Calculated properties

La5Ni2Ag (I4/mcm)
functional: r2SCAN
number of electrons in occupied 4d states per Ag atom: 9.7
centre of gravity of the occupied Ag 4d states with respect to the Fermi energy: -5.00 eV